{"formula": "Sc6SnP2S3", "sg": "C2/m", "xc": "r2SCAN", "elastic constant (C44) [GPa]": 81.3, "elastic constant (C55) [GPa]": 51.8, "elastic constant (C66) [GPa]": 49.8, "elastic constant (C15) [GPa]": 13.6, "elastic constant (C25) [GPa]": -7.6, "elastic constant (C35) [GPa]": -8.5}
{"formula": "Ca2VH6", "sg": "Fm-3m", "xc": "r2SCAN", "electron density of states mass [m_e]": 2.3, "effective density of conduction states at 300 K [per cm³]": 8.5e+19, "distance to the next conduction band of its spin [eV]": 0.00, "hole mass [m_e]": 23, "hole density of states mass [m_e]": 22, "effective density of valence states at 300 K [per cm³]": 2.6e+21}
{"formula": "Cu7S4", "sg": "Pnma", "xc": "r2SCAN", "formation energy [eV/atom]": -0.24}
{"formula": "Ag2SnSiS4", "sg": "Pmn2_1, orthorhombic", "case": "119Sn Mössbauer spectrum", "xc": "r2SCAN", "isomer shift against CaSnO3 or SnO2 (Sn) [mm/s]": 3.62, "quadrupole splitting (Sn) [mm/s]": 0.92, "field gradient Vzz (Sn) [×10²¹ V/m²]": -11.1, "field gradient's asymmetry (Sn)": 0.00}
{"formula": "CrGeSbO6", "sg": "P4_2nm, tetragonal", "xc": "HSE06", "sizes of the largest moments within atomic spheres (Cr) [μB]": 2.45}
{"formula": "BaPd4Ga8", "sg": "I4/mmm", "xc": "r2SCAN", "plasma frequency [eV]": 4.22, "rms Fermi velocity [×10⁵ m/s]": 6.14, "resistivity times mean free path [×10⁻¹⁶ Ω m²]": 18.9, "lowest plasma frequency [eV]": 3.25, "highest plasma frequency [eV]": 4.63, "resistivity times mean free path along best axis [×10⁻¹⁶ Ω m²]": 16.0}
{"formula": "Na5SiAs3", "sg": "P2_1/c, monoclinic", "xc": "r2SCAN", "elastic constant (C11) [GPa]": 56.7, "elastic constant (C12) [GPa]": 17.3, "elastic constant (C13) [GPa]": 24.1, "elastic constant (C22) [GPa]": 46.0, "elastic constant (C23) [GPa]": 19.4, "elastic constant (C33) [GPa]": 48.1}
{"formula": "Rb2RhCl2F4", "sg": "I4/mmm, tetragonal", "xc": "r2SCAN", "magnetisation [T]": 0.062}
{"formula": "YMgRh4Al2", "sg": "P4/mmm, tetragonal", "xc": "r2SCAN", "field gradient Vzz (Rh) [×10²¹ V/m²]": -2.44, "field gradient's asymmetry (Rh)": 0.19}
{"formula": "La2Au3Al4Si2", "sg": "Cmmm, orthorhombic", "xc": "r2SCAN", "bulk modulus [GPa]": 105}
{"formula": "Y3ScZn2", "sg": "P4/mmm, tetragonal", "xc": "r2SCAN", "interband ε2 (3 eV)": 12, "interband ε2 (5 eV)": 5.0}
{"formula": "Ca2Au3As", "sg": "Fmmm, orthorhombic", "xc": "r2SCAN", "interband ε2 (0.5 eV)": 25, "interband ε2 (0.75 eV)": 15, "interband ε2 (1 eV)": 22, "interband ε2 (1.25 eV)": 30, "interband ε2 (1.5 eV)": 20, "interband ε2 (2 eV)": 13}
{"formula": "C26H38Ge2N4", "sg": "P-1, triclinic", "xc": "r2SCAN+rVV10", "energy above hull [meV/atom]": 110, "cohesive energy [eV/atom]": 4.61, "density [g/cm³]": 1.45}
{"formula": "LiAcMgPt2", "sg": "I-4m2, tetragonal", "xc": "r2SCAN", "unscreened plasma energy of free electrons [eV]": 4.44, "least unscreened plasma energy over polarisations [eV]": 4.04, "lowest plasmon [eV]": 10.03, "plasmonic quality −ε1/ε2 at 633 nm": 0.20, "sunlight absorbed by an opaque piece [%]": 39, "daylight through a 10 nm film [%]": 38}
{"formula": "Ni5(SeO3)4Br2", "sg": "P-1", "xc": "HSE06", "calculated band gap [eV]": 4.27}
{"formula": "MgIrGe2", "sg": "Cmcm", "xc": "r2SCAN", "reflectance (450 nm) [%]": 50, "reflectance (550 nm) [%]": 47, "reflectance (633 nm) [%]": 50, "reflectance (650 nm) [%]": 50}
{"formula": "Mn2InPaO6", "sg": "R3, rhombohedral", "xc": "r2SCAN+U shifted to the HSE06 gap", "refractive index at 589 nm (across c)": 2.09, "refractive index at 589 nm (along c)": 2.05}
{"formula": "FeCoNi2", "sg": "Cmmm, orthorhombic", "xc": "r2SCAN", "nearest neighbours (Fe–Co) [Å]": 2.47, "nearest neighbours (Ni–Ni) [Å]": 2.47}
{"formula": "Fe7Ti5O18", "sg": "P1, triclinic", "xc": "r2SCAN+U", "energy above hull [meV/atom]": 11, "density [g/cm³]": 4.83}
{"formula": "MnZr3Se6", "sg": "R-3", "xc": "r2SCAN", "formation energy [eV/atom]": -1.46}
{"formula": "La2Rh3IrSi4", "sg": "P-4m2, tetragonal", "xc": "r2SCAN", "reflectance (450 nm) [%]": 43, "reflectance (550 nm) [%]": 44, "reflectance (633 nm) [%]": 46, "reflectance (650 nm) [%]": 46}
{"formula": "PdCuAu2", "sg": "P4/mmm, tetragonal", "xc": "r2SCAN", "nearest neighbours (Cu–Au) [Å]": 2.79, "nearest neighbours (Pd–Au) [Å]": 2.79}
{"formula": "Hf4AgZn", "sg": "P4/mmm, tetragonal", "xc": "r2SCAN", "shear modulus [GPa]": 64.3, "Young's modulus [GPa]": 164, "Poisson ratio": 0.27, "density [g/cm³]": 12.3, "hydrostatic bulk modulus [GPa]": 119, "universal anisotropy index": 1.0}
{"formula": "Sr2Ag2RuO6", "sg": "C2/m, monoclinic", "xc": "r2SCAN", "resistivity times mean free path along worst axis [×10⁻¹⁶ Ω m²]": 110, "spin polarisation of current [%]": 100}
{"formula": "HfZrO", "sg": "P2_1/c, monoclinic", "xc": "r2SCAN", "states at the Fermi level per eV per atom of its element (Hf 5d)": 0.36, "states at the Fermi level per eV per atom of its element (Zr 4d)": 0.39, "states at the Fermi level per eV per atom of its element (O 2p)": 0.038}
{"formula": "Sc2Zn15Al2", "sg": "R-3m, rhombohedral", "xc": "r2SCAN", "interband ε2 (0.5 eV)": 55, "interband ε2 (0.75 eV)": 50, "interband ε2 (1 eV)": 45, "interband ε2 (1.25 eV)": 38, "interband ε2 (1.5 eV)": 40, "interband ε2 (2 eV)": 33}
{"formula": "C21H24O11", "sg": "P1", "xc": "r2SCAN+rVV10 shifted to the HSE06 gap", "refractive index at 589 nm (at 30° from c)": 1.55, "refractive index at 589 nm (at 26° from b)": 1.65, "refractive index at 589 nm (at 45° from a)": 1.75}
{"formula": "Ba3ZnW2O9", "sg": "C2", "xc": "r2SCAN+U", "nearest neighbours (W–O) [Å]": 1.88, "nearest neighbours (Zn–O) [Å]": 2.07, "nearest neighbours (Ba–O) [Å]": 2.84}
{"formula": "Cs2LaGdO4", "sg": "P-3m1", "xc": "HSE06", "calculated least direct gap [eV]": 4.25}
{"formula": "MgMnV(PO4)2F2", "sg": "P-1, triclinic", "xc": "r2SCAN+U", "distance to the next valence band of its spin [eV]": 0.97}
{"formula": "LiCuThSe3", "sg": "Cmcm", "xc": "r2SCAN", "quadrupole coupling size (Cu) [MHz]": 1.89, "highest NQR line (Cu) [MHz]": 0.985, "field gradient Vzz (Th) [×10²¹ V/m²]": 11.1, "field gradient's asymmetry (Th)": 0.69, "quadrupole coupling size (Th) [MHz]": 837, "highest NQR line (Th) [MHz]": 233}
{"formula": "MoAl4", "sg": "Cm, monoclinic", "xc": "r2SCAN", "shear modulus [GPa]": 80.5, "Young's modulus [GPa]": 197, "Poisson ratio": 0.23, "density [g/cm³]": 4.28, "hydrostatic bulk modulus [GPa]": 119, "universal anisotropy index": 0.25, "lab value": "density 4.287 g/cm³ (X-ray)"}